Simulation summary

4Ha-niobium diselenide by r²SCAN+rVV10 → E_form -1.01 eV per atom
Sc5SbTe4 (space group R-3m) by r²SCAN+rVV10 → E_form -1.33 eV per atom
Li2HgHfF8 (space group #82) by DFT (r2SCAN) → E_form -3.19 eV per atom
V3W (space group #65) by DFT (r2SCAN) → E_form -0.03 eV per atom
VCr11Si24 (space group #22) by r²SCANh → E_form -0.16 eV per atom
ScWTc2 (space group #225) by DFT (r2SCAN) → E_form -0.24 eV per atom
RbScCl3 (space group P63/mmc) by r²SCAN+rVV10 → E_form -2.32 eV per atom
HoPtGe (space group #62) by DFT (r2SCAN) → E_form -1.25 eV per atom
MgSiSb2 (space group I-42d) by DFT (r2SCAN) → E_form -0.12 eV per atom
Ca2Ir3Al9 (space group #63) by DFT (r2SCAN) → E_form -0.81 eV per atom
LaAl (space group #63) by DFT (r2SCAN) → E_form -0.47 eV per atom
rock salt thallium chloride (space group #225) by r²SCAN+rVV10 → E_form -1.18 eV per atom; vs experiment: TlCl (Pm-3m): formation enthalpy -204.1 kJ/mol, or -1.058 eV/atom (298 K)